Simulation summary

HSE06 predicts that Tl31Cu(P2O7)8 [P3] has a calculated SOC-corrected band gap of 2.85 eV.
r²SCAN predicts that Zn2Sn3Ta2O13 [P-1] has a r2SCAN high-frequency relative permittivity of 4.41.
HISS gives Ga11AlO18 [Cm, monoclinic] a calculated Eg (HISS) of 5.55 eV.
r2SCAN+U predicts that CaMnF4 [P4/mmm] has a density of 3.80 g cm⁻³ and an E_hull (compound itself excluded from the hull) of 27 meV atom⁻¹.